Computed values

DFT-LDA gives FeO in F-43m (on the lattice of FeN) a mean distance to the nearest neighbour of 1.793 Å and a mean distance from the O site to its 4 nearest neighbours of 1.793 Å.
GGA-PBE predicts that hexagonal Co-Fe compound CoFe in P-6m2, hexagonal (+2% [0001] uniaxial strain, lateral dimensions fixed) (remark: doubtful) has a mean distance to the nearest neighbour of 2.458 Å, a shortest distance from Fe to its first shell of neighbours of 2.458 Å and a longest distance from Fe to its first shell of neighbours of 2.464 Å.
GGA-PBEsol predicts that orthorhombic hafnium zirconium titanium oxide Hf₂ZrTiO₈ in C222, orthorhombic (under biaxial strain of +3.6% in the (001) plane, other dimensions fixed) has a mean distance to the nearest neighbour of 2.050 Å, a shortest distance from Zr to its first shell of neighbours of 2.131 Å and a longest distance from Zr to its first shell of neighbours of 2.132 Å.
GGA-PBEsol predicts that tetragonal lanthanum yttrium aluminum oxide LaYAl₂O₆ in I-42m, tetragonal (-4.5% [001] uniaxial strain, lateral dimensions fixed) has a mean distance to the nearest neighbour of 1.950 Å, a shortest distance from Al to its first shell of neighbours of 1.802 Å and a longest distance from Al to its first shell of neighbours of 1.892 Å.
r²SCAN predicts that a 2D form of cadmium fluoride CdF₂ has a mean distance to the nearest neighbour of 2.256 Å, a height between the outermost atoms of 1.970 Å, a lattice constant a of 3.515 Å and a mean distance from the F site to its 3 nearest neighbours of 2.256 Å.
GGA-PBEsol predicts that tetragonal barium hafnium zirconium oxide Ba₂HfZrO₆ in P4/mmm, tetragonal (under biaxial strain of -2.4% in the (110) plane, other dimensions fixed) has a mean distance to the nearest neighbour of 2.208 Å, a shortest distance from Ba to its first shell of neighbours of 2.874 Å and a longest distance from Ba to its first shell of neighbours of 2.944 Å.
GGA-PBEsol predicts that a 2D form of VZrPTe₂ has a mean distance to the nearest neighbour of 2.581 Å, a height between the outermost atoms of 6.362 Å, a lattice constant a of 3.612 Å and a mean distance from the V site to its 6 nearest neighbours of 2.548 Å.
GGA-PBEsol predicts that half-Heusler ZrCoSb (in the ZrCoBi lattice) has a mean distance to the nearest neighbour of 2.659 Å and a mean distance from the Sb site to its 4 nearest neighbours of 2.659 Å.
GGA-PBEsol gives γ-SnF₂ in P4₁2₁2, tetragonal (+4.5% [001] uniaxial strain, lateral dimensions fixed) a mean distance to the nearest neighbour of 2.116 Å, a shortest distance from F to its first shell of neighbours of 2.116 Å and a longest distance from F to its first shell of neighbours of 2.317 Å.
GGA-PBE gives orthorhombic ordered TiGa₀.₅Al₀.₅ in Pmmm, orthorhombic (under biaxial strain of +2% in the (001) plane, other dimensions fixed) a mean distance to the nearest neighbour of 2.811 Å, a shortest distance from Ga to its first shell of neighbours of 2.813 Å and a longest distance from Ga to its first shell of neighbours of 2.881 Å.
GGA-PBEsol gives Zn3TeO6 in R3 (on the lattice of Ni3TeO6) a mean distance to the nearest neighbour of 1.939 Å and a mean distance from the Zn site to its 6 nearest neighbours of 2.086 Å.
GGA-PBE gives trigonal rubidium platinum carbide Rb₂PtC₂ in P-3m1, trigonal (in the K₂PtC₂ lattice) a mean distance to the nearest neighbour of 2.125 Å and a mean distance from the Rb site to its 3 nearest neighbours of 3.054 Å.
GGA-PBEsol gives YGaInN3 in P3m1 (on the lattice of YScInN3) a mean distance to the nearest neighbour of 2.301 Å and a mean distance from the Ga site to its 6 nearest neighbours of 2.253 Å.
GGA-PBE predicts that monoclinic Zr₅C₂N₃ in C2/m, monoclinic (+1.8% shear deformation between [010] and [100]) has a mean distance to the nearest neighbour of 2.289 Å, a shortest distance from N to its first shell of neighbours of 2.288 Å and a longest distance from N to its first shell of neighbours of 2.370 Å.
GGA-PBEsol predicts that orthorhombic rhenium molybdenum oxide Re₂MoO₉ in Cmmm, orthorhombic (remark: doubtful) has a mean distance to the nearest neighbour of 1.869 Å.
PBE+D3(BJ) gives monoclinic ordered WSe₀.₂₅Te₁.₇₅ in Pm, monoclinic (+3.38% shear deformation between [001] and [010]) a mean distance to the nearest neighbour of 2.715 Å, a shortest distance from W to its first shell of neighbours of 2.628 Å and a longest distance from W to its first shell of neighbours of 2.879 Å.
GGA-PBEsol predicts that a 2D form of HfTaSSe₃ (+0.8% in-plane biaxial strain) has a mean distance to the nearest neighbour of 2.540 Å, a height between the outermost atoms of 3.241 Å, a shortest distance from S to its first shell of neighbours of 2.463 Å and a longest distance from S to its first shell of neighbours of 2.514 Å.
GGA-PBE gives Nb2CoNi in Pmmm (on the lattice of Mo2CoNi) a mean distance to the nearest neighbour of 2.624 Å and a mean distance from the Nb site to its 12 nearest neighbours of 2.643 Å.
GGA-PBEsol predicts that cubic SrVO₃ (under biaxial strain of +1% in the (111) plane, other dimensions fixed) has a mean distance to the nearest neighbour of 2.075 Å, a shortest distance from O to its first shell of neighbours of 1.918 Å and a longest distance from O to its first shell of neighbours of 1.918 Å.
GGA-PBEsol gives rhombohedral lanthanum zinc iron oxide LaZnFeO₄ in R3m, rhombohedral (in the LuZnFeO₄ lattice) a mean distance to the nearest neighbour of 1.928 Å and a mean distance from the La site to its 6 nearest neighbours of 2.288 Å.
PBE+D3(BJ) gives W2S3Se in P3m1 (+2.4% biaxial strain in the (0001) plane, other dimensions held) a mean distance to the nearest neighbour of 2.447 Å, a shortest distance from Se to its first shell of neighbours of 2.541 Å and a longest distance from Se to its first shell of neighbours of 2.541 Å.
GGA-PBE gives trigonal yttrium oxide Y₂O₃ in P-3m1, trigonal (in the La₂O₃ lattice) a mean distance to the nearest neighbour of 2.436 Å and a mean distance from the Y site to its 7 nearest neighbours of 2.539 Å.
GGA-PBEsol gives a 2D form of tantalum telluride TaTe₂ (in the PtTe₂ lattice) a mean distance to the nearest neighbour of 2.835 Å, a height between the outermost atoms of 3.349 Å and a mean distance from the Ta site to its 6 nearest neighbours of 2.835 Å.
GGA-PBEsol predicts that orthorhombic yttrium zirconium oxide Y₂ZrO₅ in Pnma, orthorhombic (+3% [001] uniaxial strain, lateral dimensions fixed) has a mean distance to the nearest neighbour of 2.129 Å, a shortest distance from O to its first shell of neighbours of 1.954 Å and a longest distance from O to its first shell of neighbours of 2.434 Å.
PBE+D3(BJ) predicts that rhombohedral lead tin arsenide PbSnAs₂ in R3m, rhombohedral (under biaxial strain of +1.6% in the (0001) plane, other dimensions fixed) has a mean distance to the nearest neighbour of 2.683 Å, a shortest distance from Sn to its first shell of neighbours of 2.607 Å and a longest distance from Sn to its first shell of neighbours of 2.712 Å.
rVV10 gives rhombohedral manganese chloride MnCl₂ in R-3m, rhombohedral (in the CoCl₂ lattice) a mean distance to the nearest neighbour of 2.514 Å and a mean distance from the Mn site to its 6 nearest neighbours of 2.514 Å.
PBE+D3(BJ) predicts that WMoS2Te2 in Pm (+1.6% uniaxial strain along [010], other dimensions held) has a mean distance to the nearest neighbour of 2.523 Å, a shortest distance from W to its first shell of neighbours of 2.388 Å and a longest distance from W to its first shell of neighbours of 2.954 Å.
GGA-PBEsol gives a 2D form of hafnium zirconium vanadium selenide HfZrVSe₆ (+1% in-plane biaxial strain) a mean distance to the nearest neighbour of 2.677 Å, a height between the outermost atoms of 10.60 Å, a shortest distance from Se to its first shell of neighbours of 2.586 Å and a longest distance from Se to its first shell of neighbours of 2.974 Å.
r²SCAN gives rhombohedral titanium vanadium oxide TiVO₃ in R3c, rhombohedral (under biaxial strain of +2% in the (10-10) plane, other dimensions fixed) a mean distance to the nearest neighbour of 1.965 Å, a shortest distance from O to its first shell of neighbours of 1.934 Å and a longest distance from O to its first shell of neighbours of 2.150 Å.
GGA-PBEsol gives V2WNb2C5 in R-3m (+2% biaxial strain in the (0001) plane, other dimensions held) a mean distance to the nearest neighbour of 2.167 Å, a shortest distance from C to its first shell of neighbours of 2.134 Å and a longest distance from C to its first shell of neighbours of 2.237 Å.
GGA-PBEsol gives monoclinic platinum palladium silicide Pt₃PdSi₄ in Pm, monoclinic (+1.2% shear deformation between [001] and [100]) a mean distance to the nearest neighbour of 2.423 Å, a shortest distance from Si to its first shell of neighbours of 2.404 Å and a longest distance from Si to its first shell of neighbours of 2.848 Å.
GGA-PBE predicts that GaP in P63mc (on the lattice of GaAs) has a mean distance to the nearest neighbour of 2.485 Å and a mean distance from the P site to its 4 nearest neighbours of 2.490 Å.